NH2NH on the (10-15) surface of ruthenium
functional: rev-vdW-DF2
remark: this method missed its lab check
formation energy (against NH3(g) and H2(g)): -0.06 eV